Computed values

Q: What does PET-OMat-S (machine-learned potential) give for Cd substituting for Ga (12-fold site) in LaCu4Ga6 (space group P-6m2) (1 in 18)?
A: The energy of substitution is 0.4 eV.

Q: What does DFT-PBEsol give for Sn substituting for Si (SnSi) (site 2 of 2) in Ag1 Ca2 Si3 (space group Fmmm, orthorhombic) (1-in-12 replacement)?
A: The energy of substitution is 0.5 eV.

Q: What does DFT-PBEsol give for As substituting for Se (AsSe) in Ag1 Al1 Ge1 Se4 (space group I-4, tetragonal) (1-in-20 replacement)?
A: The energy of substitution is 1.6 eV.

Task: estimate the DFT-HSE06 result for Li substituting for Zn (LiZn) in Al1 Cu1 Pd1 Zn1 (space group P4mm, tetragonal) (1-in-8 replacement).
Answer: energy of substitution -0.1 eV

Q: What does DFT-PBEsol give for Cd substituting for In (CdIn) (site 1 of 2) in In1 N3 Sc1 Y1 (space group C2, monoclinic) (1-in-6 replacement)?
A: The energy of substitution is 1.5 eV.

Q: What does PET-OMat-S (machine-learned potential) give for Sb substituting for W (SbW) in Al5 W1 (space group P6322, hexagonal) (1-in-8 replacement)?
A: The energy of substitution is 3.3 eV.

Q: What does DFT-r2SCAN give for P substituting for Si (PSi) (site 1 of 3) in C5 Ge1 Si5 Sn1 (space group P3, trigonal) (1-in-15 replacement)?
A: The energy of substitution is 1.9 eV.

Q: What does DFT-HSE06 give for Eu substituting for Ba (EuBa) in As1 Ba4 (space group I4/m, tetragonal) (1-in-20 replacement) (remark: doubtful: the cells may differ in a second way, such as a distortion that only some of them made, so their differences needn't come from the stated change)?
A: The energy of substitution is 0.0 eV.

Q: What does DFT-r2SCAN give for Mg substituting for Au (MgAu) in purple gold (AuAl2) (1-in-8 replacement)?
A: The energy of substitution is 3.1 eV.

Task: estimate the DFT-PBEsol result for F substituting for O (FO) (site 3 of 8) in Mg7 O8 Zn1 (space group Cm, monoclinic) (1-in-32 replacement).
Answer: energy of substitution 0.7 eV

Q: What does DFT (LDA) give for Sc substituting for vanadium (Sc_V) in 1T-VS2 (space group P-3m1, trigonal) (1-in-9 replacement) (remark: doubtful: it includes the strain energy of another functional's geometry)?
A: The energy of substitution is -1.3 eV.

Task: estimate the PET-OMAD-S (machine-learned potential) result for Cd substituting for Ta (CdTa) (site 2 of 2) in 6R-TaS2 (1-in-8 replacement) (remark: doubtful: it includes the strain energy of another functional's geometry).
Answer: energy of substitution 3.9 eV

Q: What does PET-OMat-S (machine-learned potential) give for Sc substituting for Ti (ScTi) in NiAs-type TiS (1-in-18 replacement)?
A: The energy of substitution is -0.5 eV.

Q: What does r2SCAN+rVV10 give for In substituting for Ti (InTi) (site 3 of 3) in O7 Pb1 Ti3 (space group P21/m, monoclinic) (1-in-12 replacement) (remark: doubtful: it includes the strain energy of another functional's geometry)?
A: The energy of substitution is 6.5 eV.

Q: What does MACE-MPA-0 (machine-learned potential) give for K substituting for Sr (KSr) (16-fold site) in Ga9 Sr5 (space group R-3m, rhombohedral) (1-in-10 replacement)?
A: The energy of substitution is 1.1 eV.

Task: estimate the TPSS result for Lu substituting for Mg (LuMg) in B4 Mg1 (space group Pnma, orthorhombic) (1-in-8 replacement) (remark: doubtful: it includes the strain energy of another functional's geometry).
Answer: energy of substitution -1.0 eV

Q: What does HSE06+D3(BJ) give for Cl substituting for S (ClS) (site 1 of 3) in Hf1 S4 Se4 Sn3 (space group P1, triclinic) (1-in-12 replacement)?
A: The energy of substitution is -0.5 eV.

Q: What does DFT-r2SCAN give for Zr substituting for Ca (ZrCa) in Ca1 O4 W1 (space group C2/c, monoclinic) (1-in-4 replacement) (remark: doubtful)?
A: The energy of substitution is 2.1 eV.

Task: estimate the rVV10 result for Mn substituting for In (MnIn) (site 1 of 2) in ε-InSe (1-in-16 replacement).
Answer: energy of substitution 1.0 eV

Q: What does LAK give for Ge substituting for Mg (GeMg) in AlB2-type MgB2 (1-in-8 replacement) (remark: doubtful: it includes the strain energy of another functional's geometry)?
A: The energy of substitution is 2.4 eV.

Q: What does DFT-r2SCAN give for Si substituting for Ga (site 2 of 4) in Ga4Al2P3Sb3 (space group P3m1) (1 in 12) (remark: doubtful)?
A: The energy of substitution is 1.2 eV.

Task: estimate the r2SCAN+SOC result for In substituting for Ta (InTa) in Pd2 Ta1 (space group Immm, orthorhombic) (1-in-9 replacement) (remark: doubtful: it includes the strain energy of another functional's geometry).
Answer: energy of substitution 0.4 eV

Task: estimate the DFT-PBEsol result for Na substituting for Ca (NaCa) (site 1 of 2) in Al3 Ca2 Si4 (space group P21, monoclinic) (1-in-8 replacement).
Answer: energy of substitution 1.2 eV

Q: What does r2SCAN+rVV10 give for Sb substituting for Mo (SbMo) in D019 MoCo3 (space group P63/mmc, hexagonal) (1-in-6 replacement) (remark: doubtful: it includes the strain energy of another functional's geometry)?
A: The energy of substitution is 0.7 eV.